Calculated properties

[r2SCAN meta-GGA] Hf8Al [I4/mmm, tetragonal]: shortest Hf–Al bond length = 3.09 Å, closest Hf–Hf contact distance = 3.10 Å
[r2SCAN meta-GGA] ScGa2AlS6 [C2/c, monoclinic]: shortest Ga–S bond length = 2.25 Å, shortest Al–S bond length = 2.37 Å, shortest Sc–S bond length = 2.51 Å
[r2SCAN+U] KNa2CeBr6 [R3]: shortest Na–Br bond length = 2.92 Å, shortest Ce–Br bond length = 2.93 Å, shortest K–Br bond length = 3.21 Å
[r2SCAN meta-GGA] Tb4GaSbS9 [Aea2, orthorhombic]: shortest Ga–S bond length = 2.27 Å, shortest Sb–S bond length = 2.45 Å, shortest Tb–S bond length = 2.69 Å
[r2SCAN meta-GGA] FeNi9Sn2 [P4/mmm, tetragonal]: shortest Fe–Ni bond length = 2.46 Å, closest Ni–Ni contact distance = 2.46 Å, shortest Ni–Sn bond length = 2.58 Å
[r2SCAN meta-GGA] Y2Ga4Al3 [Cmce, orthorhombic]: shortest Ga–Al bond length = 2.55 Å, shortest Y–Ga bond length = 3.09 Å
[r2SCAN+rVV10] Cs3IrCl7 [P4/mbm]: shortest Ir–Cl bond length = 2.31 Å, shortest Cs–Cl bond length = 3.41 Å
[r2SCAN+rVV10] La6SbP4 [Cmcm, orthorhombic]: shortest La–P bond length = 2.87 Å, shortest La–Sb bond length = 3.23 Å
[r2SCAN meta-GGA] Ca2Pd5Zn12 [R-3m, rhombohedral]: shortest Pd–Zn bond length = 2.56 Å, closest Pd–Pd contact distance = 2.69 Å, shortest Ca–Pd bond length = 2.97 Å
[r2SCAN meta-GGA] Sr2Rh4IrSb3 [P-4m2, tetragonal]: shortest Rh–Ir bond length = 2.57 Å, shortest Rh–Sb bond length = 2.57 Å, shortest Sr–Sb bond length = 3.41 Å
[r2SCAN+U] Li2NpF8 [I4/mmm, tetragonal]: shortest Np–F bond length = 2.11 Å, shortest Li–F bond length = 2.23 Å
[r2SCAN meta-GGA] RhSbS3 [Pnma, orthorhombic]: shortest Rh–S bond length = 2.35 Å, shortest Sb–S bond length = 2.53 Å
[r2SCAN+rVV10] Rb6HgO2 [P-31m, trigonal]: shortest Rb–O bond length = 2.73 Å, shortest Rb–Hg bond length = 3.77 Å
[r2SCAN meta-GGA] Dy3Ga5 [Pnma]: closest Ga–Ga contact distance = 2.60 Å, shortest Dy–Ga bond length = 2.84 Å
[r2SCAN meta-GGA] Ti3Nb2In3 [Immm, orthorhombic]: shortest Ti–Nb bond length = 2.90 Å, closest Ti–Ti contact distance = 2.93 Å, shortest Ti–In bond length = 2.94 Å
[r2SCAN meta-GGA] FeNiRuGe [F-43m, cubic]: shortest Fe–Ni bond length = 2.54 Å, shortest Fe–Ru bond length = 2.54 Å, shortest Ni–Ge bond length = 2.54 Å
[r2SCAN meta-GGA] LaAu5 [P6/mmm, hexagonal]: closest Au–Au contact distance = 2.78 Å, shortest La–Au bond length = 3.21 Å
[r2SCAN meta-GGA] Zr3BBi [Cmcm, orthorhombic]: shortest Zr–B bond length = 2.40 Å, shortest Zr–Bi bond length = 3.03 Å
[r2SCAN meta-GGA] Rb4IO5 [I4, tetragonal]: shortest I–O bond length = 1.84 Å, shortest Rb–O bond length = 2.78 Å
[r2SCAN meta-GGA] Na14Al4O13 [P21/c]: shortest Al–O bond length = 1.74 Å, shortest Na–O bond length = 2.21 Å
[r2SCAN meta-GGA] TlRu(HF2)F4 [P1, triclinic]: shortest H–F bond length = 1.12 Å, shortest Ru–F bond length = 1.85 Å, shortest Tl–F bond length = 2.69 Å
[r2SCAN meta-GGA] La5CoSn [P4/mmm]: shortest La–Co bond length = 3.01 Å, closest La–La contact distance = 3.28 Å, shortest La–Sn bond length = 3.56 Å
[r2SCAN meta-GGA] Ca3Er2UN6 [C2/m, monoclinic]: shortest U–N bond length = 2.21 Å, shortest Er–N bond length = 2.39 Å, shortest Ca–N bond length = 2.50 Å
[r2SCAN+U] Li4Cu3Cr3Te2O16 [P1]: shortest Li–O bond length = 1.80 Å, shortest Cr–O bond length = 1.84 Å, shortest Cu–O bond length = 1.89 Å, shortest Te–O bond length = 1.90 Å